DFT results

SCAN0 gives a neutral F vacancy (site 5 of 6) in BaBi2F12 (space group P-1) (30-atom cell) a net spin magnetization integrated over the cell of 1 Bohr magnetons and a largest on-site spin moment of 0.229 Bohr magnetons.
SCAN+rVV10 predicts that a neutral Ti monovacancy (site 2 of 2) in HfTi2SiO8 (space group Imm2) (simulation box of 48 atoms) has a net spin magnetization integrated over the cell of 4 Bohr magnetons.
mTASK predicts that substitutional W on the Si site in thortveitite-type indium pyrosilicate (25% W substitution) has a net spin magnetization integrated over the cell of 2 Bohr magnetons and a largest on-site spin moment of 1.584 Bohr magnetons.
vdW-DF2 predicts that a neutral O vacancy (next to 4 Li and 2 Ru) in Li3RuO4 (space group P2/c) (32-atom cell) has a net spin magnetization integrated over the cell of 0.000 Bohr magnetons and a largest on-site spin moment of 1.790 Bohr magnetons.
HSEsol predicts that substitutional Ti on the vanadium site in ZnVAlO4 (space group Imma) (1 out of 4) has a net spin magnetization integrated over the cell of 7 Bohr magnetons and a largest on-site spin moment of 1.831 Bohr magnetons.
r²SCAN+D3(BJ) predicts that a neutral Sc vacancy (site 4 of 5) in YSc5InN7 (space group Cm) (28-atom cell) (remark: doubtful: the moment doesn't fit the electron count, so bands are partly filled on this k-mesh) has a net spin magnetization integrated over the cell of 2.148 Bohr magnetons and a largest on-site spin moment of 0.462 Bohr magnetons.
SCAN+rVV10 predicts that substitutional Cu on the Sn site in rutile tin(IV) oxide (space group P42/mnm) (1 out of 8) (remark: doubtful: the moment doesn't fit the electron count, so bands are partly filled on this k-mesh) has a net spin magnetization integrated over the cell of 0.507 Bohr magnetons and a largest on-site spin moment of 0.279 Bohr magnetons.
EV93 predicts that a neutral Zn vacancy in MgZnSeTe (space group R3m) (28-atom cell) (remark: doubtful) has a net spin magnetization integrated over the cell of 0.240 Bohr magnetons and a largest on-site spin moment of 0.047 Bohr magnetons.
DFT (PBEsol) gives Sb substituting for P in CsVP2S7 (space group C2) (1 in 6) a net spin magnetization integrated over the cell of 4 Bohr magnetons and a largest on-site spin moment of 1.605 Bohr magnetons.
DFT (PBEsol) gives substitutional Sn on the La site (6-fold site) in La4Ti3O12 (space group R-3) (1 out of 8) a net spin magnetization integrated over the cell of 1 Bohr magnetons and a largest on-site spin moment of 0.206 Bohr magnetons.
DFT (r2SCAN) gives a neutral Rb vacancy in Cs3RbHg2Sn2 (space group Pm) (32-atom cell) a net spin magnetization integrated over the cell of 1 Bohr magnetons and a largest on-site spin moment of 0.085 Bohr magnetons.
DFT (LDA) gives substitutional Se on the S site in UPd2S4 (space group C2/c) (1 out of 16) (remark: doubtful: the moment doesn't fit the electron count, so bands are partly filled on this k-mesh) a net spin magnetization integrated over the cell of 7.689 Bohr magnetons and a largest on-site spin moment of 1.604 Bohr magnetons.
r²SCAN+rVV10 gives a neutral Bi monovacancy in Li4SrBi2 (space group R-3m) (simulation box of 49 atoms) (remark: doubtful) a net spin magnetization integrated over the cell of 0.250 Bohr magnetons and a largest on-site spin moment of 0.011 Bohr magnetons.
MVS gives a neutral P interstitial in In7GaP4As4 (space group Pmm2) (32-atom cell) a net spin magnetization integrated over the cell of 1 Bohr magnetons and a largest on-site spin moment of 0.168 Bohr magnetons.
DFT (LDA) gives substitutional Sb on the Hg site in Mg2HgS3 (space group Fdd2) (1 out of 4) a net spin magnetization integrated over the cell of 1 Bohr magnetons and a largest on-site spin moment of 0.259 Bohr magnetons.
hybrid DFT (HSE06) gives a neutral La-on-Ti antisite (site 1 of 3) in LiLa4Ti3O12 (space group P-1) (40-atom cell) a net spin magnetization integrated over the cell of 1 Bohr magnetons and a largest on-site spin moment of 0.485 Bohr magnetons.
DFT (PBEsol) gives Bi substituting for V in Rb2VAs2 (space group Ibam) (1 in 6) (remark: doubtful: it relaxed to a cell whose proportions differ from the given one's by over 8%) a net spin magnetization integrated over the cell of 4 Bohr magnetons and a largest on-site spin moment of 1.127 Bohr magnetons.
DFT (r2SCAN) gives a neutral Se monovacancy (site 2 of 2) in HfSn3S6Se2 (space group Pm) (simulation box of 24 atoms) (remark: doubtful) a net spin magnetization integrated over the cell of 0.222 Bohr magnetons and a largest on-site spin moment of 0.050 Bohr magnetons.
DFT (PBEsol) gives Bi substituting for Si (site 1 of 2) in two-layer pseudowollastonite (CaSiO3) (space group C2/c) (1 in 6) a net spin magnetization integrated over the cell of 1 Bohr magnetons and a largest on-site spin moment of 0.355 Bohr magnetons.
r²SCAN+rVV10 gives Zn substituting for Ag in AgNi2AsO6 (space group R3) (1 in 4) a net spin magnetization integrated over the cell of 9 Bohr magnetons and a largest on-site spin moment of 1.595 Bohr magnetons.
r²SCAN+D3(BJ) predicts that Sb substituting for Se in P2Se (space group P21/m) (1 in 8) has a net spin magnetization integrated over the cell of 0.951 Bohr magnetons and a largest on-site spin moment of 0.235 Bohr magnetons.
DFT (r2SCAN) predicts that a neutral C vacancy in MgMnC2O6 (space group R-3) (40-atom cell) has a net spin magnetization integrated over the cell of 16 Bohr magnetons and a largest on-site spin moment of 4.341 Bohr magnetons.
DFT (r2SCAN) predicts that substitutional In on the Ni site (6-fold site) in Ni2Mo3O8 (space group P63mc) (1 out of 4) has a net spin magnetization integrated over the cell of 5 Bohr magnetons and a largest on-site spin moment of 1.657 Bohr magnetons.
GAM gives Cd substituting for Cr in Na2ScCrSe4 (space group P2/m) (1 in 4) (remark: doubtful: the moment doesn't fit the electron count, so bands are partly filled on this k-mesh) a net spin magnetization integrated over the cell of 8.419 Bohr magnetons and a largest on-site spin moment of 3.328 Bohr magnetons.